Crystal & Space group & System & Functional & Remark & Result \\
\hline
acid dissociation [TiF(H$_{2}$O)$_{5}$]²⁺ ⇌ [TiF(OH)(H$_{2}$O)$_{4}$]⁺ + H⁺ in water & - & - & ωB97M-V/SMD//B3LYP-D4 with 12 explicit outer waters & this method missed its lab check; the method's mean absolute error on like measurements is 1.6 log units & pKa at 25 °C 3.6; standard Gibbs energy of reaction at 25 °C 20.8 kJ/mol \\
cubic NbC & Fm$\bar{3}$m & N bound to the C vacancy, N coordinated by 6 Nb & r2SCAN & - & Bader charge of N -1.71 e; Bader volume of N 11.6 Å³ \\
Ar at the Σ19 (116)[1-10] symmetric tilt grain boundary in bcc Mo & - & substituting for Mo 0.9 Å from the boundary plane, one solute atom per 0.61 nm² & r2SCAN & this method missed its lab check & segregation energy from a substitutional site in bulk Mo (negative if bound) -2.85 eV \\
cubic TaC & Fm$\bar{3}$m & tensile loading in the [110] direction, uniaxial stress state & r2SCAN & past the first instability in r2SCAN & transverse strain (along [001], at 25% tensile strain) -4.0 %; transverse strain (along [001], at 27.5% tensile strain) -4.2 %; transverse strain (along [001], at 30% tensile strain) -4.5 %; transverse strain (along [001], at 32.5% tensile strain) -4.7 %; transverse strain (along [001], at 35% tensile strain) -5.0 %; transverse strain (along [001], at 37.5% tensile strain) -5.2 % \\
gaseous C3F6 & - & name: hexafluoropropene & G0W0@ωB97X-D3(BJ)//ωB97X-D3(BJ) & not checked against measurements & binding energy of occupied level 16 (counted from the highest, with levels of like energy grouped) 39.0 eV; binding energy of occupied level 17 (counted from the highest, with levels of like energy grouped) 39.6 eV; binding energy of occupied level 19 (counted from the highest, with levels of like energy grouped) 41.2 eV \\
amorphous SiO2 with 1.4 free OH per nm² & - & etch step (*O)2SiF2 + HCl(g) → (*O)SiClF2 + *OH (HCl breaking the Si-O back bond; once the site has reacted with 1 HF), at the Si that starts bonded to F at 1.58, F at 1.58, O at 1.59 and O at 1.61 Å, whose 1.59 Å bond breaks, 1.45 nm² cell & r2SCAN+rVV10 & one patch of a glass that a learned potential made; one site of one small amorphous model; the surface is metastable, as it has a lower form & zero-point correction to the activation barrier (from the adsorbed state) 0.09 eV; zero-point correction to the transition-state energy (relative to the separated reactants) 0.15 eV; zero-point correction to the adsorption energy before reaction 0.05 eV; zero-point correction to the reaction energy (from the separated reactants to the product) 0.11 eV \\
the reaction Ir(EtCp)(chd)* + O* → Ir(EtCp)* + cyclo[CH(O)CHCH2CH2CHCH]* on Ir(100) & - & chd: 1,3-cyclohexadiene & r2SCAN+rVV10//rev-vdW-DF2 & the same calculation in rev-vdW-DF2 missed its lab check; an adsorbed state has a lower form, perhaps behind a barrier; the path may rise further; only an estimate, as no saddle converged & activation barrier from the separately adsorbed reactants 1.40 eV \\
ordered Hf$_{0.5}$Zr$_{0.5}$O$_{2}$ & Pc & O-site F adjacent to Zr-site Y, polar orthorhombic phase, Hf and Zr in alternate (001) planes, charge -1, spin 1/2, on the O site with 1 Hf and 2 Zr at a mean 2.11 Å, about C1 symmetry, nucleus: Zr with 6 O at 2.11 to 2.40 Å and 1 F at 2.19 Å, with the most spin & r2SCAN on HSE06 geometries & not checked against measurements; this charge is never the stable one & quadrupole coupling eQVzz/h of ⁹¹Zr 21.5 MHz \\
tetragonal ZrO$_{2}$ & - & Zr-site Cd & G0W0 from r2SCAN + r2SCAN relaxation energies & the host's gap may be too narrow; the carriers probably lie mostly on the host's atoms; not converged with the cell's size; not checked against measurements & transition level above valence band (0/-2) 1.50 eV \\
the reaction Ni(CH2CHCH2)(Cp)* → Ni(Cp)* + CH2CHCH2* on Ni/Si-terminated NiSi(111) precovered with 1.7 CH2CHCH2 per nm² & - & 1.16 nm² cell & harmonic transition-state theory on rev-vdW-DF2 & this method missed its lab check on clean surfaces' barriers; only an estimate, as no saddle converged; may be too fast, as any rise to the separated fragments isn't counted & log10 of the forward rate constant in s⁻¹ (200 °C) 8.6; log10 of the forward rate constant in s⁻¹ (300 °C) 9.4; log10 of the forward rate constant in s⁻¹ (400 °C) 10.0; log10 of the reaction probability per collision from the gas (300 °C, if the layer doesn't block it) 0.0 \\
amorphous Ga-Zn mixed oxide with a molar Ga-to-Zn ratio of 5:1 & - & O atom (of a hydroxyl; neighbours Ga at 1.96 Å (which has 5 O), Ga at 1.97 Å (5 O); H at 1.005 Å; 1.01 Å from the defect) at interstitial H (charge +1; as a hydroxyl; nearest metals Ga at 2.3 Å, Ga at 2.4 Å, Ga at 2.5 Å, Ga at 2.6 Å and Ga at 3.4 Å), broadening width 1 eV, energies corrected to reproduce the experimental peak in ZnO & r2SCAN with half a core hole & such values missed their lab check; a learned potential made the glass; includes a lasting rearrangement of the glass & onset of the O K-edge absorption (where the cross-section reaches 0.25 Mb) 533.75 eV; centroid of the O K-edge absorption (over 528 to 548 eV) 540.56 eV; peak energy of the O K-edge absorption (1st of 3 peaks) 535.8 eV; peak energy of the O K-edge absorption (2nd of 3 peaks) 537.3 eV; peak energy of the O K-edge absorption (3rd of 3 peaks) 540.8 eV \\
wurtzite AlN & P63mc & Sc on Al's site next to a vacancy of Al, net spin 2 μB at charge -1 and 1 μB at charge -2 & r2SCAN & such energies were too low in their lab check & vertical emission energy if radiative (electron capture at charge -1) 2.45 eV; vertical photoionization energy (electron release from charge -2) 3.56 eV; vertical emission energy if radiative (hole capture at charge -2) 1.34 eV; vertical photoionization energy (hole release from charge -1) 2.45 eV \\